an extra Zn atom in amorphous MgSiO3, mean over cells' lowest sites by r2SCAN (remark: not checked against measurements; a learned potential made the glass) => (2+/0) thermodynamic transition level above the valence band edge 2.97 eV
one scandium atom on an unsupported 1T-PtS2 monolayer with two sulfur vacancies, one on each side, at the closest possible distance by RPBE on r2SCAN+rVV10 geometries (remark: not checked against measurements; the empty opening is metastable; leaving the opening costs more; a lower state that displaces an atom of the sheet isn't counted) => activation energy for penetration of the sheet from its lowest-energy site 0.88 eV
rhombohedral LAO, H interstitial, total magnetization (μB): 1 for q = 0, 0 for q = -1 by HSE06 (remark: one charge is never the lowest (negative U)) => (0/1-) thermodynamic transition level above the valence band edge 3.24 eV, (0/1-) thermodynamic transition level below the conduction band edge 2.23 eV
reaction Ru(Me-amd)2(CO)2* → Ru(Me-amd)2(CO)* + CO* on Al-terminated RuAl(100) precovered with 22.3 Ru per nm², 1.61 nm² cell, Me-amd: N,N'-dimethylacetamidinate by r2SCAN+rVV10//rev-vdW-DF2 (remark: the same calculation in rev-vdW-DF2 missed its lab check on clean surfaces' barriers; may include the slab's own magnetism; an adsorbed state may be short-lived; the program warned about an electronic state; the search may have missed a lower arrangement of the layer) => activation energy from the adsorbed reactant 0.23 eV
interstitially incorporated H close to where an amorphous Al2O3 film meets a single layer of MoS2, 0.3 Å into the monolayer MoS2 from interface 2, bonded to 1 O at charge +1, bonded to 1 S at charge -1, Fermi level at the VBM of monolayer MoS2, against H2 molecules by r2SCAN+rVV10 (remark: one site in one model; includes a wider rearrangement of the stack; its depth differs with its charge; not checked against measurements) => formation energy of the defect with charge q = +1 -3.32 eV
Si on C's site near the interface of nitrided SiO2 on the polar faces of 4H-SiC, 5.8 Å into the 4H-SiC from interface 2, the C face, (000-1), of 4H-SiC against nitrided SiO2, at a site bonded to 4 Si by HISS (remark: one site in one model; one charge is only metastable; the same calculation in HSE06 missed its lab check) => ε(+2/+1) − E_VBM, 4H-SiC -0.22 eV
bare Ir(111) surface, reacted Co(CO)3(NO) (split into C2CoNO3 (on Ir) and CO (on Ir)), areal coverage of 0.98 per square nanometer by r2SCAN on r2SCAN+rVV10 geometries (remark: other products may be lower) => work function with the adsorbate present 5.85 eV
YAG (YAG), Al-site Sr, lattice site of multiplicity 16 and Wyckoff letter a, bonded to 6 O, bond lengths averaging 1.92 Å by r2SCAN => number of unpaired spins in charge state +1 0.0, number of unpaired spins in charge state 0 1, number of unpaired spins in charge state -1 0.0
gaseous Mg(NEtMe)2, name: bis(ethylmethylamido)magnesium by ωB97M-V//ωB97X-D3(BJ) (remark: not checked against measurements) => ionization energy without geometry relaxation 7.19 eV, IE_ad 6.94 eV, adiabatic electron affinity (EA_a) 0.17 eV, vertical detachment energy (VDE) of the anion 0.86 eV
bulk GaAs (F-43m) in which 3.12% of the arsenic sites are occupied by tin (impurity density 6.9×10²⁰ cm⁻³), neutral dopants in a periodic supercell, undoped r2SCAN lattice parameters, without SOC by HSE06 on r2SCAN geometries (remark: this method missed its lab check; the mass is rough, as the band is strongly mixed) => optical m* for p-type carriers 0.396 m_0, unscreened plasma frequency 1.55 eV
bixbyite indium(III) oxide (space group Ia-3), In-site Mo next to a F interstitial, charge 0, spin 1, on the In site with 6 O at a mean 2.19 Å, about C1 symmetry, nucleus: O with 1 Mo at 1.96 Å and 2 In at 2.10 to 2.17 Å, 1.96 Å from the atom with the most spin by HSE06 => smallest-magnitude principal value of the ¹⁷O hyperfine tensor 1.50 MHz, ¹⁷O HFC principal value Aii (second largest in magnitude) 2.69 MHz, oxygen-17 hyperfine interaction tensor eigenvalue farthest from zero -6.33 MHz, core-polarisation term of the isotropic ¹⁷O HFCC 0.77 MHz
Y substituting for Ni in amorphous Ni50Zr50, site-averaged by PBEsol on r2SCAN geometries (remark: not checked against measurements; a learned potential made the glass; only 2 sites gave a value) => ΔE_sub, reference: bulk Y, bulk Ni 2.22 eV
hydroxylated (-111) surface of monoclinic HfO2 (2.3 terminal OH/nm², 2.3 bridging OH/nm², 2.3 H2O/nm²), C atom (bonded to H and 2 O) of intact adsorbed HCOOH, areal coverage of 0.76 per square nanometer by HSE06 ΔSCF on r2SCAN+rVV10 geometries (remark: its lab check passed, but had no case like this; at best metastable, as a reacted form is lower; less sure, as electrons probably drifted into a level that the hole pulls down) => C 1s binding energy (referenced to the vacuum level of the adsorbate-free surface, calibrated to one measured line) 294.41 eV
luzonite-type AlGa3As4, Ga-site Rh, alloy with an ordered atomic arrangement by HSE06 (remark: less sure for a partly filled d or f shell; a charge may not be stable) => (2+/1+) thermodynamic transition level above the valence band edge 0.03 eV, (2+/1+) thermodynamic transition level below the conduction band edge 1.64 eV, (1-/2-) thermodynamic transition level above the valence band edge 1.65 eV, (1-/2-) thermodynamic transition level below the conduction band edge 0.02 eV
β-ZrF4(-111), reaction Zr* + 4 F* + 3 H2(g) → Zr vacancy + ZrH3F(g) + 3 HF(g) at a top Zr atom (originally bonded to 6 F), 1.80 nm² cell by r2SCAN+rVV10 (remark: this method missed its lab check on which materials etch) => net reaction energy per atom removed 9.85 eV
rutile GeO2:Cl (P42/mnm) with Cl_O on 3.12% of O sites, 2.2×10²¹ cm⁻³, neutral dopants in a periodic supercell, undoped r2SCAN lattice parameters, without SOC by r2SCAN (remark: not checked against measurements) => valence-band shift ΔEv relative to the undoped crystal, aligned at the host cores -0.020 eV, Bloch character retained by the valence band edge 95 %, Cl character of the VBM 3.8 %, dopant-induced CB edge shift (host-core reference) -0.046 eV, CBM spectral weight 97 %, Cl character of the CBM 1.8 %
the gas-phase dissociative ionization e⁻ + YCp2Br → YCpBr⁺ + Cp + 2 e⁻ by r2SCAN-D4//ωB97X-D3(BJ) (remark: not checked against measurements) => thermochemical reaction threshold ΔE(0 K) 9.96 eV
the gas-phase addition CrO2Cl2 + SiH2Cl2 → CrO(SiH2ClO)Cl3 by r2SCAN-D4//ωB97X-D3(BJ) (remark: not checked against measurements; part of the path wasn't followed, so the barrier may be higher) => enthalpy barrier at 298 K with respect to the free reactants on the singlet potential energy surface 93.6 kJ mol⁻¹
Si3N4/Al0.25Ga0.75N system (polar Al0.25Ga0.75N orientations), Al atom (bonded to 4 N at 1.89 to 1.91 Å; 3.3 Å from the defect's centre; 3.3 Å into the Al0.25Ga0.75N from the interface at the metal face (0001) of Al0.25Ga0.75N) at interstitial H (charge +1; 1.4 Å into the Al0.25Ga0.75N from the interface at the metal face (0001) of Al0.25Ga0.75N) in a stack by HSE06 (remark: one small model of the interface) => ground-state intrinsic atomic orbital charge q_IAO of Al 1.09 e
amorphous Ga-Zn oxide (Ga:Zn = 1:2), Zn atom (neighbours O at 1.96, 2.01 and 2.05 Å; H at 1.70 Å; nearest metal Zn at 2.90 Å; 1.7 Å from the defect) at an O vacancy holding two H (charge 0; as two H on metals; the missing O was bonded to 4 Zn; nearest metals Zn at 1.6 Å, Zn at 1.8 Å, Zn at 2.3 Å, Zn at 2.6 Å and Zn at 3.4 Å) by HSE06 ΔSCF on r2SCAN geometries (remark: not checked against measurements; a learned potential made the glass) => Zn 2p core-level binding energy shift relative to the Zn average in the defect-free film 0.38 eV
Ge–Si bond cleavage in GeH2(SiH3)-SiH3 (a cluster model of SiGe) by OH⁻ in aqueous solution, 4 extra explicit H2O, [etchant] = 1 M, direct route, no adduct by ωB97M-V/SMD//B3LYP-D4 (remark: this method missed its lab check; ωB97M-V's barriers for Ge and SiGe are far above those from measured etch rates) => gas-phase ΔEel part of the activation Gibbs energy at 25 °C 39.9 kJ mol⁻¹, solvation part of ΔG_act (continuum model, T = 25 °C) 37.0 kJ mol⁻¹, zero-point energy contribution to the Gibbs free energy of activation at 25 °C -6.4 kJ mol⁻¹, finite-temperature enthalpy correction to the Gibbs free energy barrier (without ZPVE) at 25 °C 2.0 kJ mol⁻¹, entropy term (-TΔS) of the free energy barrier at 25 °C 47.5 kJ mol⁻¹
ZnEt2 adsorbed on fluorinated α-Al2O3(1-102), with 8.2 terminal F and 8.2 bridging F per nm², coverage 0.82 per nm², reacted: split into ZnC2H5 (on F) and C2H5 (on Al), 1 Zn-C bond opened by HSE06-D3//r2SCAN+rVV10 (remark: not checked against measurements; the surface is metastable, as it has a lower form; other products may be lower) => energy of reactive adsorption from the gas phase, negative for exothermic adsorption -2.53 eV
bare AlN(10-10), ordered monolayer of C6H6O (R-OH → RO* + H*, R = phenyl, H* on a surface anion), 4.32 molecules per nm², 2 per cell by rev-vdW-DF2 (remark: this kind of calculation missed its lab check; such changes were mostly too negative) => coating-induced vacuum level shift without band bending -0.42 eV
OsAl (space group Pm-3m), Ar migration by the interstitial mechanism by PBEsol on rescaled r2SCAN geometries (remark: not checked against measurements; the small cell strains the interstitial, raising its energy; the small cell strains the saddle, raising its energy) => 3D migration energy barrier Em without zero-point correction 0.35 eV, 3D diffusion barrier with r2SCAN zero-point correction 0.34 eV